Crystal, Symmetry, Functional, Compression modulus [GPa]
GaZn2Pd4Ge, "P4/mmm, no. 123", r2SCAN meta-GGA, 156
GaLa3, "P63/mmc, no. 194", r2SCAN meta-GGA, 40
Ag4CuSc5, "P4/mmm, no. 123", r2SCAN meta-GGA, 90
Zn4IrSc5, "P4/mmm, no. 123", r2SCAN meta-GGA, 95
NbAlSr2O6, "Fm-3m, no. 225", r2SCAN meta-GGA, 184
Fe2AgSr2N3, "C2/c, no. 15", r2SCAN meta-GGA, 82
SnGeSiO6, "P312, no. 149", r2SCAN meta-GGA, 248
PtSc2Y, "Cmcm, no. 63", r2SCAN meta-GGA, 72